Ni$_{4}$SiGe$_{3}$ (Pm), shear strain of +2.4% between the [001] and [010] directions by AM05+SOC => calculated bandgap energy 0.00 eV
CaPbZrHfO$_{6}$ (I$\bar{4}$) by MACE-MPA-0+D3(BJ) (machine-learned potential) => V/N 13.6 Å³ per atom
PX-phase lead titanate, +3% biaxial (001) strain at constant perpendicular cell length by PBE => calculated min. direct gap 2.451 eV
LaPbAlSnO6 (F-43m) by LDA => V/N 11.7 Å³ per atom
MgZnO$_{2}$ (P3m1), P3m1 configuration, 25% heteroatomic pairs by LDA => energy relative to the P3m1 ordering with 38% unlike pairs 2.743 meV per atom
perovskite calcium manganite (Pnma), spin-polarized, FM by PBEsol => net spin moment 0.60 Bohr magnetons per atom
Ti$_{3}$TaSi$_{8}$ (C222) by PBEsol => V/N 14.0 Å³ per atom
HfNbGe$_{2}$O$_{8}$ (P$\bar{4}$m2) by LDA => electronic DOS in a window of about ±0.4 eV centered on the Fermi energy 0.175 states/eV per atom